Calculated properties

Compound & Space group & Method & Result \\
\hline
monoclinic Y$_3$B$_2$ & No. 11 & r²SCAN & crystal density 4.74 g/cm^3; signed distance to the hull of all other phases (positive above) 37 meV per atom; cohesion energy 5.29 eV atom⁻¹; DOS(E$_F$) 0.51 per eV per atom \\
C15 Ir$_2$Ho & - & r²SCAN & bulk modulus B 220 GPa \\
triclinic In$_2$Ge$_2$Te$_5$ & No. 1 & r²SCAN+rVV10 & computed bandgap 0.67 eV \\
cubic TiBeLiF$_7$ & No. 198 & a learned potential, Reuss's bound at 300 K, on a structure that the potential relaxed and DFT didn't & Reuss-averaged bulk modulus B$_R$ at 300 K (ML potential) 27.3 GPa \\